First-principles data

We ran DFT (PBE) on Ag₂PtNi intermetallic (P3m1) and found that its total magnetic moment per atom is 0.21 μ_B/atom.

We ran DFT (PBEsol) on lead bismuth tantalum oxide (Pb₂BiTaO₆) (P4/mmm) and found that its average volume per atom is 15.0 Å3/atom.